Computed values

| Compound | Case | Functional | Remark | Result |
|---|---|---|---|---|
| p(2×2) asymmetric-dimer reconstruction of clean Si(100) | I atom (bonded to Si, and to Si of the surface) of intact adsorbed SiH2I2, coverage = 0.85/nm2 | HSE06 ΔSCF on r2SCAN+rVV10 geometries | its lab check passed, but had no case like this; at best metastable, as a reacted form is lower | I 3d5/2 XPS peak position on a binding-energy scale zeroed at the adsorbate-free surface's vacuum level and calibrated with one measured line 626.03 eV |
| amorphous HfO2 with 6.7 OH per nm² | reaction Si(nPr)(OMe)3 → Si(nPr)(OMe)2* + OMe* (with further changes of bonds; Si(nPr)(OMe)3 = trimethoxy(propyl)silane), 1.19 nm² cell | ωB97M-V//r2SCAN+rVV10 | r2SCAN+rVV10 missed its lab check on barriers; a lower path may exist; one patch of a glass that a learned potential made | energy barrier with respect to the adsorbed state 0.97 eV; transition-state energy relative to the separated reactants -0.70 eV |